Compound & Space group & Theory & Result \\
\hline
Ba2Mg4SnGe3 & P-4m2 & DFT-r2SCAN & interband ε2 (3 eV) 20; interband ε2 (5 eV) 5.8 \\
Rh-Zn compound Rh₅Zn₃ & Cmmm & DFT-r2SCAN & interband ε2 (3 eV) 13; interband ε2 (5 eV) 6.1 \\
La-Mg-In compound LaMg₄In₂ & P4₂/mnm & DFT-r2SCAN & interband ε2 (0.5 eV) 67; interband ε2 (0.75 eV) 40; interband ε2 (1 eV) 35; interband ε2 (1.25 eV) 35; interband ε2 (1.5 eV) 37; interband ε2 (2 eV) 20 \\
Cr-Mn-Ir compound CrMn₂Ir & P4/mmm & DFT-r2SCAN & interband ε2 (0.5 eV) 19; interband ε2 (0.75 eV) 19; interband ε2 (1 eV) 25; interband ε2 (1.25 eV) 31; interband ε2 (1.5 eV) 23; interband ε2 (2 eV) 21 \\
Cu-Au-Ga compound Cu₆AuGa₂ & Immm & DFT-r2SCAN & interband ε2 (3 eV) 8.3; interband ε2 (5 eV) 6.2 \\
Mn2CrGa & P4/mmm & DFT-r2SCAN & interband ε2 (3 eV) 14; interband ε2 (5 eV) 9.8 \\
Ti₅H₆ (titanium hydride) & Immm & DFT-r2SCAN & interband ε2 (3 eV) 15; interband ε2 (5 eV) 3.8 \\
IrInGe (iridium indium germanide) & Pnma & DFT-r2SCAN & interband ε2 (3 eV) 13; interband ε2 (5 eV) 13 \\
Pd-Zn-Al compound PdZn₂Al & P6₃/mmc & DFT-r2SCAN & interband ε2 (0.5 eV) 16; interband ε2 (0.75 eV) 18; interband ε2 (1 eV) 9.2; interband ε2 (1.25 eV) 8.8; interband ε2 (1.5 eV) 13; interband ε2 (2 eV) 14 \\
Y₃TeO₇ & Cmcm & DFT-r2SCAN & interband ε2 (0.5 eV) 0.03; interband ε2 (0.75 eV) 0.02; interband ε2 (1 eV) 0.01; interband ε2 (1.25 eV) 0.00; interband ε2 (1.5 eV) 0.00; interband ε2 (2 eV) 0.00 \\
Sr-Pd compound Sr₂Pd & C2/m & r²SCAN+rVV10 & interband ε2 (3 eV) 4.8; interband ε2 (5 eV) 2.7 \\
SrPd2SiP & I4mm & DFT-r2SCAN & interband ε2 (0.5 eV) 34; interband ε2 (0.75 eV) 20; interband ε2 (1 eV) 22; interband ε2 (1.25 eV) 17; interband ε2 (1.5 eV) 17; interband ε2 (2 eV) 12 \\
Ba-Ir-In-Sn compound Ba₂Ir₂InSn₃ & Cm & DFT-r2SCAN & interband ε2 (3 eV) 11; interband ε2 (5 eV) 6.5 \\
La-Rh-Cu-Zn compound LaRhCuZn & R3m & DFT-r2SCAN & interband ε2 (0.5 eV) 86; interband ε2 (0.75 eV) 54; interband ε2 (1 eV) 29; interband ε2 (1.25 eV) 22; interband ε2 (1.5 eV) 22; interband ε2 (2 eV) 20 \\
Ca₂Ni₆SiP & R3̄m & DFT-r2SCAN & interband ε2 (0.5 eV) 64; interband ε2 (0.75 eV) 28; interband ε2 (1 eV) 30; interband ε2 (1.25 eV) 27; interband ε2 (1.5 eV) 25; interband ε2 (2 eV) 17 \\
Y-Zn-In compound YZnIn & P6₃mc & DFT-r2SCAN & interband ε2 (3 eV) 14; interband ε2 (5 eV) 7.6 \\
BaAu₂SnGe (barium gold tin germanide) & P4/nmm & DFT-r2SCAN & interband ε2 (0.5 eV) 62; interband ε2 (0.75 eV) 40; interband ε2 (1 eV) 24; interband ε2 (1.25 eV) 25; interband ε2 (1.5 eV) 18; interband ε2 (2 eV) 14 \\
Zr₂AlN (zirconium aluminum nitride) & R3̄m & DFT-r2SCAN & interband ε2 (3 eV) 15; interband ε2 (5 eV) 6.6 \\
Tm₂ReC₂ (thulium rhenium carbide) & Pnma & DFT-r2SCAN & interband ε2 (3 eV) 12; interband ε2 (5 eV) 6.6 \\
Ta-V-W compound TaVW₃ & Cmcm & DFT-r2SCAN & interband ε2 (0.5 eV) 75; interband ε2 (0.75 eV) 40; interband ε2 (1 eV) 29; interband ε2 (1.25 eV) 29; interband ε2 (1.5 eV) 29; interband ε2 (2 eV) 24 \\
Ca-Ir-Ga-Al compound CaIrGaAl₃ & Pmma & DFT-r2SCAN & interband ε2 (0.5 eV) 15; interband ε2 (0.75 eV) 12; interband ε2 (1 eV) 9.8; interband ε2 (1.25 eV) 9.3; interband ε2 (1.5 eV) 11; interband ε2 (2 eV) 27 \\
Mg-Rh-Zn compound Mg₈Rh₂Zn & C2/m & DFT-r2SCAN & interband ε2 (0.5 eV) 79; interband ε2 (0.75 eV) 68; interband ε2 (1 eV) 37; interband ε2 (1.25 eV) 33; interband ε2 (1.5 eV) 27; interband ε2 (2 eV) 23 \\
Cu-Au-Zn compound Cu₃Au₃Zn₂ & Immm & DFT-r2SCAN & interband ε2 (3 eV) 8.1; interband ε2 (5 eV) 4.7 \\
LaMgNiSi₂ (lanthanum magnesium nickel silicide) & I4̄m2 & DFT-r2SCAN & interband ε2 (0.5 eV) 5.7; interband ε2 (0.75 eV) 36; interband ε2 (1 eV) 29; interband ε2 (1.25 eV) 22; interband ε2 (1.5 eV) 20; interband ε2 (2 eV) 16 \\
Ba-Pt-Au-Ga compound Ba₂PtAu₃Ga₄ & P4̄m2 & DFT-r2SCAN & interband ε2 (0.5 eV) 60; interband ε2 (0.75 eV) 59; interband ε2 (1 eV) 39; interband ε2 (1.25 eV) 31; interband ε2 (1.5 eV) 25; interband ε2 (2 eV) 18 \\
Ag2Au8In3 & C2/m & DFT-r2SCAN & interband ε2 (0.5 eV) 112; interband ε2 (0.75 eV) 51; interband ε2 (1 eV) 28; interband ε2 (1.25 eV) 20; interband ε2 (1.5 eV) 18; interband ε2 (2 eV) 11 \\
Sr-Ni-Zn-Ga compound Sr₂NiZn₃Ga₄ & P4̄m2 & DFT-r2SCAN & interband ε2 (3 eV) 10; interband ε2 (5 eV) 6.7 \\
DyRu₂Si₂ (dysprosium ruthenium silicide) & I4/mmm & DFT-r2SCAN & interband ε2 (0.5 eV) 38; interband ε2 (0.75 eV) 31; interband ε2 (1 eV) 19; interband ε2 (1.25 eV) 15; interband ε2 (1.5 eV) 9.5; interband ε2 (2 eV) 15 \\
Sc6SnGe2Te3 & C2/m & DFT-r2SCAN & interband ε2 (0.5 eV) 8.1; interband ε2 (0.75 eV) 11; interband ε2 (1 eV) 17; interband ε2 (1.25 eV) 18; interband ε2 (1.5 eV) 19; interband ε2 (2 eV) 14 \\
Ba₂Ir₂As₂N & P1̄ & DFT-r2SCAN & interband ε2 (0.5 eV) 38; interband ε2 (0.75 eV) 26; interband ε2 (1 eV) 21; interband ε2 (1.25 eV) 14; interband ε2 (1.5 eV) 12; interband ε2 (2 eV) 9.0 \\
BaAg7Al5 & Imm2 & DFT-r2SCAN & interband ε2 (0.5 eV) 104; interband ε2 (0.75 eV) 65; interband ε2 (1 eV) 52; interband ε2 (1.25 eV) 39; interband ε2 (1.5 eV) 30; interband ε2 (2 eV) 20 \\
Ca-La-Ga compound CaLaGa₂ & Amm2 & DFT-r2SCAN & interband ε2 (3 eV) 8.1; interband ε2 (5 eV) 8.4 \\